We ran DFT-r2SCAN on Na4BaSb2 in #166 and found that its net magnetic moment μ is 0.0 μB/atom.